Simulation summary

* tetragonal PrOCl(100) surface (space group P4/nmm, tetragonal), t_film = 3.9 Å: LDA net moment 0.67 μB/atom